First-principles data

Within r2SCAN, europium gold silicide (EuAuSi) (P6<sub>3</sub>/mmc) is found to have a magnetic moment of 0.00 μ_B/atom. BaSrThHfO<sub>6</sub> (R3) was studied in r2SCAN, where its magnetic moment equals 0.00 μ_B/atom. barium iron aluminum oxide (BaFeAlO<sub>4</sub>) (P6<sub>3</sub>) was studied in r2SCAN+U+rVV10, where its magnetic moment equals 0.00 μ_B/atom. Within PBE, samarium palladium arsenide (SmPdAs) (P-62m) (remark: 4f moments left out) is found to have a magnetic moment of 0.00 μ_B/atom. cesium lithium thallium chloride (CsLiTl<sub>2</sub>Cl<sub>6</sub>) (F-43m) was studied in rev-vdW-DF2, where its magnetic moment equals 0.00 μ_B/atom. Within r2SCAN, the Zr-Cu compound ZrCu<sub>2</sub> (P6/mmm) is found to have a magnetic moment of 0.00 μ_B/atom. sodium chromium molybdenum sulfide (Na<sub>2</sub>CrMoS<sub>4</sub>) (R-3m) was studied in r2SCAN, where its magnetic moment equals 0.75 μ_B/atom. the Ca-Cd-Bi compound CaCdBi<sub>2</sub> (I4/mmm) was studied in r2SCAN+rVV10, where its magnetic moment equals 0.00 μ_B/atom.